At the r2SCAN level, the Ni-Cu-Zn-Al compound NiCuZnAl [P4mm] (in the PdCuZnAl lattice) shows a product of resistivity and electron mean free path in the ab plane of 8.152 10⁻¹⁶ Ω m² and a c-axis resistivity–mean free path product of 8.810 10⁻¹⁶ Ω m².
According to PBEsol+D3(BJ), face-centered tetragonal In ([001] axis strained uniaxially by +2%) has a product of resistivity and electron mean free path in the ab plane of 7.326 10⁻¹⁶ Ω m² and a c-axis resistivity–mean free path product of 6.570 10⁻¹⁶ Ω m².
According to r2SCAN, the Ba-Zn-In compound Ba2ZnIn [P4/mmm] has a product of resistivity and electron mean free path in the ab plane of 33.06 10⁻¹⁶ Ω m² and a c-axis resistivity–mean free path product of 14.58 10⁻¹⁶ Ω m².
At the r2SCAN level, In2SbTe [P4/mmm] shows a product of resistivity and electron mean free path in the ab plane of 16.26 10⁻¹⁶ Ω m² and a c-axis resistivity–mean free path product of 18.15 10⁻¹⁶ Ω m².
At the PBEsol level, the In-Ga compound InGa2 [R-3m] shows a product of resistivity and electron mean free path in the ab plane of 11.29 10⁻¹⁶ Ω m² and a c-axis resistivity–mean free path product of 8.116 10⁻¹⁶ Ω m².
According to r²SCAN+D3(BJ), the Ta-Ir-Al compound TaIrAl [I4mm] has a product of resistivity and electron mean free path in the ab plane of 12.07 10⁻¹⁶ Ω m² and a c-axis resistivity–mean free path product of 9.999 10⁻¹⁶ Ω m².
According to r2SCAN, body-centered cubic K (-1% (001) biaxial strain) has a product of resistivity and electron mean free path in the ab plane of 22.84 10⁻¹⁶ Ω m², a c-axis resistivity–mean free path product of 22.89 10⁻¹⁶ Ω m², a total energy per atom referenced to zero strain of 0.177 meV atom⁻¹ and an avg. in-plane stress (+ = tension) of -0.029 GPa.
According to PBEsol, the Y-Cu-Zn-Al compound YCuZnAl [R3m] (in the CaCuZnAl lattice) has a product of resistivity and electron mean free path in the ab plane of 12.29 10⁻¹⁶ Ω m² and a c-axis resistivity–mean free path product of 18.47 10⁻¹⁶ Ω m².
At the PBEsol level, cubic ReO3 [Pm-3m] ([111] axis strained uniaxially by +0.5%) shows a product of resistivity and electron mean free path in the ab plane of 13.12 10⁻¹⁶ Ω m², a c-axis resistivity–mean free path product of 12.84 10⁻¹⁶ Ω m², a total energy per atom referenced to zero strain of 0.202 meV atom⁻¹ and a uniaxial stress σ (positive in tension) of 0.971 GPa.
According to PBEsol, the Ta-Nb-Mo compound Ta2NbMo3 [P4/mmm] has a product of resistivity and electron mean free path in the ab plane of 6.612 10⁻¹⁶ Ω m², a c-axis resistivity–mean free path product of 7.404 10⁻¹⁶ Ω m², a Poisson's ratio from the Hill-averaged bulk and shear moduli of 0.334, an aggregate compressional wave velocity V_P of 5.373 km/s, a transverse sound velocity v_t of the polycrystalline aggregate of 2.681 km/s and a Debye temperature Θ_D from the average sound velocity of 353.2 K.
At the r2SCAN level, HfTi2 [P6/mmm] (on the lattice of HfZr2) shows a product of resistivity and electron mean free path in the ab plane of 38.41 10⁻¹⁶ Ω m² and a c-axis resistivity–mean free path product of 52.73 10⁻¹⁶ Ω m².
According to PBEsol, the La-Ir-Al compound LaIr2Al3 [P6/mmm] has a product of resistivity and electron mean free path in the ab plane of 30.77 10⁻¹⁶ Ω m², a c-axis resistivity–mean free path product of 7.259 10⁻¹⁶ Ω m², a Poisson's ratio from the Hill-averaged bulk and shear moduli of 0.291, an aggregate compressional wave velocity V_P of 5.029 km/s, a transverse sound velocity v_t of the polycrystalline aggregate of 2.732 km/s and a Debye temperature Θ_D from the average sound velocity of 347.8 K.
According to SCAN, α-Ca ([111] axis strained uniaxially by +3%) has a product of resistivity and electron mean free path in the ab plane of 11.86 10⁻¹⁶ Ω m² and a c-axis resistivity–mean free path product of 13.34 10⁻¹⁶ Ω m².
According to r2SCAN, the Ta-V-Al compound TaVAl2 [P4/mmm] has a product of resistivity and electron mean free path in the ab plane of 14.76 10⁻¹⁶ Ω m² and a c-axis resistivity–mean free path product of 9.626 10⁻¹⁶ Ω m².
At the PBEsol level, HfTaNbC3 [P3m1] shows a product of resistivity and electron mean free path in the ab plane of 10.47 10⁻¹⁶ Ω m², a c-axis resistivity–mean free path product of 12.33 10⁻¹⁶ Ω m², a Poisson's ratio from the Hill-averaged bulk and shear moduli of 0.209, an aggregate compressional wave velocity V_P of 7.072 km/s, a transverse sound velocity v_t of the polycrystalline aggregate of 4.288 km/s and a Debye temperature Θ_D from the average sound velocity of 627.6 K.
At the r²SCAN+D3(BJ)-ATM level, W2SiP [P4mm] shows a product of resistivity and electron mean free path in the ab plane of 13.43 10⁻¹⁶ Ω m² and a c-axis resistivity–mean free path product of 13.33 10⁻¹⁶ Ω m².